* KCdRhF<sub>6</sub> in Imma: DFT (r2SCAN) electric field gradient V<sub>zz</sub> at K -0.61 ×10²¹ V/m², EFG asymmetry (K) 0.84, K quadrupolar coupling constant C<sub>Q</sub> (absolute value) 0.884 MHz, highest pure quadrupole resonance frequency of potassium 0.492 MHz, electric field gradient V<sub>zz</sub> at Cd 8.67 ×10²¹ V/m², EFG asymmetry (Cd) 0.78
* Y<sub>4</sub>Pt<sub>3</sub>Ga<sub>16</sub> in P4/mmm: DFT (r2SCAN) electric field gradient V<sub>zz</sub> at Y 3.20 ×10²¹ V/m², EFG asymmetry (Y) 0.65